First-principles data

monoclinic hafnia (space group P21/c, monoclinic), v_O-Ca_Hf, on the O site with 3 Hf neighbours at a mean 2.08 Å, net spin 0 μB at charge +2 and 1 μB at charge +1, in a metastable form at charge +1 by DD-r2SCAN (remark: one charge is never the lowest (negative U); such values missed their lab check) → vertical emission energy for recombination of a conduction band electron with the defect in charge state +2 1.10 eV, vertical electron photoionization energy of the defect in charge state +1 3.51 eV
aqueous cleavage of the Ge-O bond of Ge(GeH3)3-OGeH3 (a cluster model of germanium's native oxide) by F⁻, 3 further explicit waters, etchant at 1 mol/L, associative path by LC-ωPBE-D3(BJ)/SMD//B3LYP-D4 (remark: this method missed its lab check; the change with temperature is unreliable; rough, as its top isn't a saddle) → log10 of the Eyring rate constant per bond (s⁻¹) at 80 °C and 1 M etchant -2.2